Q: What does DFT-r2SCAN give for a manganese-on-zinc substitution (site 1 of 2) in triclinic Zn2Cd3BeTe6 in P1, No. 1 (1-in-4 replacement)?
A: The net spin moment of the cell is 5 μB and the largest spin moment on one atom is 4.500 μB.

Task: estimate the DFT-PBEsol result for a cadmium-on-lithium substitution (site 2 of 2) in monoclinic RhScLi2O4 in P2/m, No. 10 (1-in-8 replacement) (remark: doubtful: the moment doesn't fit the electron count, so bands are partly filled on this k-mesh).
Answer: net spin moment of the cell 0.592 μB and largest spin moment on one atom 0.103 μB

Task: estimate the r2SCAN+rVV10 result for a neutral lead-site vacancy (site 3 of 3) in monoclinic SnPb3S4 in P2_1/m, No. 11 (32-atom host supercell).
Answer: net spin moment of the cell 0.000 μB and largest spin moment on one atom 0.000 μB

Task: estimate the DFT-PBEsol result for C substituting for Se in zinc-blende ZnSe in F-43m (12.5% C) (remark: doubtful).
Answer: net spin moment of the cell 0.342 μB and largest spin moment on one atom 0.099 μB

Task: estimate the r2SCAN+D3(BJ)-ATM result for a selenium-on-oxygen substitution in rhombohedral IrSr4O6 in R-3c, No. 167 (1-in-24 replacement).
Answer: net spin moment of the cell 4 μB and largest spin moment on one atom 0.533 μB

Task: estimate the DFT-PBEsol result for a neutral zinc-site vacancy (site 3 of 5) in trigonal Zn5HgMg2S8 in P3m1, No. 156 (64-atom host supercell) (remark: doubtful: the moment doesn't fit the electron count, so bands are partly filled on this k-mesh).
Answer: net spin moment of the cell 1.472 μB and largest spin moment on one atom 0.194 μB

Task: estimate the DFT-r2SCAN result for a copper-on-cadmium substitution in cubic CdMg3Se4 in P-43m, No. 215 (1-in-8 replacement).
Answer: net spin moment of the cell 1 μB and largest spin moment on one atom 0.386 μB

Q: What does DFT-PBEsol give for a tin-on-indium substitution in inverse perovskite InTi3N (1-in-8 replacement) (remark: doubtful: the moment doesn't fit the electron count, so bands are partly filled on this k-mesh)?
A: The net spin moment of the cell is 1.596 μB and the largest spin moment on one atom is 0.085 μB.

Task: estimate the AM05 result for a tellurium-on-phosphorus substitution in a sheet of RhPCl2 (1-in-9 replacement).
Answer: net spin moment of the cell 0.998 μB and largest spin moment on one atom 0.283 μB

Q: What does SOGGA give for a nickel-on-germanium substitution in phenacite-type trigermanium tetranitride (1-in-18 replacement)?
A: The net spin moment of the cell is 3.936 μB and the largest spin moment on one atom is 1.718 μB.

Task: estimate the DFT-PBEsol result for an indium-on-manganese substitution in monoclinic MnScF5 in C2/c, No. 15 (1-in-4 replacement).
Answer: net spin moment of the cell 16 μB and largest spin moment on one atom 4.247 μB

Task: estimate the DFT-r2SCAN result for In substituting for Pb (site 2 of 2) in Pb2TiSnO6 in R3 (1 in 8).
Answer: net spin moment of the cell 1 μB and largest spin moment on one atom 0.228 μB

Q: What does DFT-PBEsol give for F substituting for O (5-fold site) in Na2AuCoO4 in Amm2 (1 in 16) (remark: not the ground state)?
A: The net spin moment of the cell is 9 μB and the largest spin moment on one atom is 2.300 μB.

Q: What does HSE12s give for a neutral strontium-site vacancy (site 1 of 2) in trigonal Fe2ZrSr3O9 in P-3m1, No. 164 (45-atom host supercell)?
A: The net spin moment of the cell is 22 μB and the largest spin moment on one atom is 3.759 μB.

Q: What does BLYP+U give for neutral interstitial copper in rhombohedral Bi2AgRuO6 in R3, No. 146 (30-atom host supercell) (remark: doubtful: the moment doesn't fit the electron count, so bands are partly filled on this k-mesh)?
A: The net spin moment of the cell is 5.402 μB and the largest spin moment on one atom is 1.674 μB.

Task: estimate the PBE0 result for a cesium-on-barium substitution (site 2 of 2) in orthorhombic TaCoBa4O8 in Cmmm, No. 65 (1-in-12 replacement) (remark: doubtful: the run may have ended in a false, metastable or unconverged electronic or spin state).
Answer: net spin moment of the cell 7 μB and largest spin moment on one atom 2.247 μB

Task: estimate the sX-LDA result for neutral interstitial lithium in trigonal InHgTlCl6 in P312, No. 149 (27-atom host supercell) (remark: doubtful).
Answer: net spin moment of the cell 1 μB and largest spin moment on one atom 0.154 μB

Task: estimate the DFT (LDA) result for a neutral phosphorus-on-indium antisite defect (next to 2 P and 2 Sb) in orthorhombic AlIn5P4Sb2 in Pmm2, No. 25 (24-atom host supercell).
Answer: net spin moment of the cell 0.003 μB and largest spin moment on one atom 0.001 μB

Task: estimate the DFT-PBEsol result for a neutral germanium-site vacancy (site 1 of 2) in tetragonal YGe2TaO8 in I-4m2, No. 119 (36-atom host supercell).
Answer: net spin moment of the cell 4.001 μB and largest spin moment on one atom 0.588 μB

Q: What does DFT-PBEsol give for a neutral lithium-site vacancy in monoclinic PbLi2K2O4 in C2/m, No. 12 (27-atom host supercell)?
A: The net spin moment of the cell is 1 μB and the largest spin moment on one atom is 0.186 μB.

Task: estimate the DFT-r2SCAN result for a zinc-on-indium substitution in trigonal Al4InBAs6 in P3m1, No. 156 (1-in-4 replacement) (remark: doubtful: the moment doesn't fit the electron count, so bands are partly filled on this k-mesh).
Answer: net spin moment of the cell 0.556 μB and largest spin moment on one atom 0.044 μB

Task: estimate the TASK result for a lanthanum-on-barium substitution (5-fold site) in monoclinic Ba2OFAt in C2/m, No. 12 (1-in-12 replacement).
Answer: net spin moment of the cell 0.993 μB

Q: What does DFT-r2SCAN give for a bromine-on-oxygen substitution in orthorhombic Sn2CN2O in Pccn, No. 56 (1-in-8 replacement)?
A: The net spin moment of the cell is 1 μB and the largest spin moment on one atom is 0.070 μB.

Task: estimate the r2SCAN+rVV10 result for an iridium-on-tin substitution in kesterite copper zinc tin sulphide (1-in-4 replacement) (remark: doubtful).
Answer: net spin moment of the cell 1 μB and largest spin moment on one atom 0.480 μB

Task: estimate the r2SCAN+D3(BJ) result for a neutral Mo vacancy (site 4 of 4) in Mo4S7Se in P3m1 (36-atom cell) (remark: doubtful: the moment doesn't fit the electron count, so bands are partly filled on this k-mesh).
Answer: net spin moment of the cell 1.362 μB and largest spin moment on one atom 0.148 μB

Q: What does DFT-r2SCAN give for a mercury-on-boron substitution in tetragonal Mg3BN3 (magnesium boronitride) in P4/mmm, No. 123 (1-in-8 replacement) (remark: doubtful)?
A: The net spin moment of the cell is 1 μB and the largest spin moment on one atom is 0.123 μB.

Q: What does mBEEF give for a cadmium-on-bismuth substitution (site 2 of 3) in nevskite (bismuth monoselenide) (1-in-18 replacement) (remark: doubtful: the moment doesn't fit the electron count, so bands are partly filled on this k-mesh)?
A: The net spin moment of the cell is 0.532 μB and the largest spin moment on one atom is 0.042 μB.

Q: What does DFT-PBEsol give for a cadmium-on-scandium substitution in pyrochlore scandium pyrosilicate in Fd-3m, No. 227 (1-in-8 replacement)?
A: The net spin moment of the cell is 0.994 μB and the largest spin moment on one atom is 0.078 μB.

Q: What does DFT-r2SCAN give for MnAl in Pm-3m (remark: doubtful)?
A: The net spin moment of the cell is 52.06 μB.

Q: What does vdW-DF2 give for a sodium-on-lutetium substitution in M'-lutetium orthotantalate (1-in-4 replacement)?
A: The net spin moment of the cell is 2 μB and the largest spin moment on one atom is 0.449 μB.

Task: estimate the DFT (LDA) result for neutral interstitial hydrogen in cubic ZrCa6Se8 in Fm-3m, No. 225 (30-atom host supercell) (remark: doubtful).
Answer: net spin moment of the cell 0.000 μB and largest spin moment on one atom 0.000 μB

Task: estimate the DFT-PBEsol result for a neutral Zr vacancy in ZrVPt6 in P4/mmm (32-atom cell) (remark: doubtful).
Answer: net spin moment of the cell 2.486 μB